Simulation summary

trigonal Cs<sub>3</sub>Na<sub>3</sub>P<sub>2</sub> (space group P3m1, trigonal) / PBEsol+D3(BJ) (remark: doubtful: it includes the strain energy of another functional's geometry) / formation energy: -0.34 eV per atom
monoclinic Si<sub>4</sub>H<sub>8</sub>N<sub>2</sub>S<sub>2</sub> (space group C2/c, monoclinic), (100)-plane biaxial strain: -1% / HSE06 / calculated band gap: 4.32 eV
rhombohedral SrP<sub>2</sub>PtO<sub>6</sub> (space group R-3m, rhombohedral) / PBEsol (remark: doubtful) / electron effective mass: 0.88 electron masses
tetragonal Mo<sub>2</sub>Mn (space group I4/mmm, tetragonal), at the lattice parameters of Nb<sub>2</sub>Mn / OFR2 / magnetic moment: 0.60 μB per atom